bixbyite diindium trioxide (Ia-3, No. 206), Ag on the In site, charge +1, spin 1/2, on the In site with 6 O at a mean 2.18 Å, about Ci symmetry, nucleus: In with 6 O at 2.12 to 2.26 Å, 3.37 Å from the atom with the most spin, mean of 2 alike | HSE (remark: the isotropic part lacks core polarization) | principal ¹¹⁵In hyperfine value (smallest in size): -50.6 MHz | principal ¹¹⁵In hyperfine value (middle in size): -52.1 MHz | principal ¹¹⁵In hyperfine value (largest in size): -53.5 MHz
zinc-blende indium monophosphide, pair made of Se on the P site and an In monovacancy, charge -1, spin 1/2, about Cs symmetry, nucleus: In with 4 P at 2.53 to 2.60 Å, 6.39 Å from the atom with the most spin, mean of 2 alike | HSE (remark: the isotropic part lacks core polarization) | principal ¹¹⁵In hyperfine value (smallest in size): 25.4 MHz | principal ¹¹⁵In hyperfine value (middle in size): 25.8 MHz | principal ¹¹⁵In hyperfine value (largest in size): 35.7 MHz